Calculated properties

At the r2SCAN+D3(BJ) level, Al2NP in P-6m2, no. 187 shows a length of lattice vector a of 3.586 Å, a c of 7.385 Å, a theoretical density of 1.998 g/cc and a mean distance to the closest neighbouring atom of 2.070 Å. At the DFT (PBE) level, Ag2TaNbO6 in R3, no. 146 shows a lowest ω_opt(Γ) (< 0 if imaginary) of 63.57 cm-1. According to PET-OMat-S (machine-learned potential), Ti2CuAl2 in R3m, no. 160 (remark: without LO-TO splitting) has a highest phonon wavenumber at q = 0 (without LO–TO splitting) of 310 cm-1. According to rev-vdW-DF2, Ge2SbAlSe5 in P3m1 (-0.8% biaxial strain in the (0001) plane) has an average volume per atom of 23.2 Å^3/atom.